MgHfIrIn (space group F-43m) by HSE06 => second-order elastic constant C44 66.97 GPa, Voigt-Reuss-Hill Poisson ratio ν_VRH 0.378
Y6P3TeSe2 (space group C2/m) by PET-MAD-S 1.6 (machine-learned potential) => K0 65 GPa
NbIrLi (space group P-62m) by HSE06 (remark: doubtful: it includes the strain energy of another functional's geometry) => E_f -0.26 eV per atom
rock salt sodium bromide, +1% axial strain in the [110] direction by PET-OMAD-S+D3(BJ) (machine-learned potential) => E_strain 0.222 meV atom⁻¹, σ_uniaxial (tensile > 0) 0.291 GPa